vdW-DF-cx run on La4Ir3Ge [Pmm2], at 3 GPa finished: N(E) within ~0.2 eV of E_F = 0.568 states/eV per atom
MACE-MPA-0 (machine-learned potential) run on LiH3N3C3Se3Cl [R3m] (remark: doubtful: it relaxed to a cell whose proportions differ from the given one's by over 8%) finished: average volume per atom = 19.9 A^3/atom